Calculated properties

Cu6ZnGe in P-6m2, +0.8% biaxial strain in the (0001) plane; LDA; near-Fermi-level density of states (DOS, window half-width ≈ 0.2 eV): 0.304 states/eV per atom
cinnabar-type CdTe; LDA+SOC; elastic modulus C44: 20.91 GPa; VRH Poisson's ratio: 0.337; longitudinal wave speed c_L in a polycrystal: 3.311 km/s; transverse wave speed c_T in a polycrystalline solid: 1.642 km/s; θ_D from elastic constants: 177.9 K [expt.: CdTe (phase not stated): Debye temperature 158 K (low-temperature limit); CdTe (zincblende, F-43m): Poisson's ratio 0.41, longitudinal speed of sound 3.4 km/s (300 K), transverse speed of sound 1.7 km/s (300 K)]
TaSbO5 in Pmma; PBEsol; V/N: 13.7 Å3/atom
TiTaO4 in Cmmm; rSCAN; near-Fermi-level density of states (DOS, window half-width ≈ 0.2 eV): 0.470 states/eV per atom; spin polarization around the Fermi energy: 76.00 %; maximum site-projected spin moment: 0.574 Bohr magnetons